First-principles data

optB88-vdW predicts that hexagonal Ti2Cr2AlN3 [No. 186] (under biaxial strain of -4.5% in the (0001) plane) (remark: doubtful: a reported test of magnetic order or of stability may not show what is said of it) has an electron spin polarization in an energy window around EF of 28.73 % and a maximum site-projected spin moment of 2.183 μB. DFT (PBE) gives tetragonal MnFeNi2 [No. 123] (remark: doubtful) an electron spin polarization in an energy window around EF of 9.78 %.